Computed values

DFT-PBE gives gallium(III) arsenide (+0.8% [110] uniaxial strain) a density of 5.039 g/cm³, a mean distance to the nearest neighbour of 2.489 Å, a shortest distance from As to its first shell of neighbours of 2.489 Å, a longest distance from As to its first shell of neighbours of 2.496 Å and a mean transverse strain of -0.172 %. Measurements on unstrained GaAs (F-43m) find a density of 5.31 g/cm³ (crystalline).

PET-OMat-S (machine-learned potential) gives Ti3V2CN4 (space group R-3m) a volume of 9.4 Å³/atom.